Crystal	System	Functional	Remark	Shortest bond from adsorbate Ti to surface O [Å]	Shortest bond from adsorbate N to surface Cu [Å]	Largest change in Ti-N bond length on adsorption [Å]	Largest change in C-N bond length on adsorption [Å]	Largest change in C-H bond length on adsorption [Å]
Ti(NMe2)4 adsorbed on bare Cu2O(111)	adsorbed as the whole molecule, 0.81 per square nanometre	r²SCAN+rVV10	partly dissociated, with a bond stretched by over 18%	1.95	1.92	0.406	0.037	-0.014